| Compound | System | Theory | Remark | Mean reaction energy (from zero up to this coverage) [eV] |
|---|---|---|---|---|
| GaAs(110) slab, initially bare, with Br surface coverage of 11.8 atoms per square nanometre | reaction HBr(g) → Br(surface) + 1/2 H2(g), 1.35 nm² surface cell | r²SCAN+rVV10 | this method missed its lab check on metals; a rebuilt layer, which a real surface needn't reach | -0.87 |